Calculated properties

- silver subfluoride (Ag2F), (10-10) slab, 7.6-Å-thick slab: r2SCAN+D3(BJ) (remark: doubtful: it includes the strain energy of another functional's geometry) surface energy 1.03 J/m²
- rocksalt NaF: DFT (r2SCAN) mean electronic relative permittivity 1.816, long-wavelength refractive index (mean over directions) 1.348, birefringence (extraordinary less ordinary index) 0.000 [lab value: electronic permittivity = 1.74 (NaCl structure, square of refractive index), refractive index = 1.319 (at 1480 nm)]
- AlScCTe (11-20) surface (R3m), 7.6-Å-thick slab: DFT (PBEsol) electron affinity 3.53 eV
- Ti4AlSi3 (I4/mmm): DFT (PBE) density of states within about 0.4 eV of the Fermi level 0.639 states/eV per atom
- InScN2 (indium scandium nitride) (Cm): B3LYP theoretical widest gap near the Fermi level 3.222 eV, theoretical gap between filled and empty levels 3.222 eV
- SnPtSe4 (tin platinum selenide), neutral platinum-site vacancy (V_Pt) in a sheet, -2% equibiaxial in-plane strain on a 36-atom cell, with the pure elements as reservoirs: DFT (PBEsol) defect formation energy 4.30 eV
- intermetallic TiPt3 (Cmmm), substitutional zirconium on the titanium site (Zr_Ti), 25% Zr-doped, under -0.5% (110) epitaxial strain: DFT (r2SCAN) density of states within about 0.4 eV of the Fermi level 0.415 states/eV per atom
- CoAuSi2 (cobalt gold silicide) (Pmn2_1), (010) slab, 5.5-Å-thick slab: DFT (PBEsol) work function 5.07 eV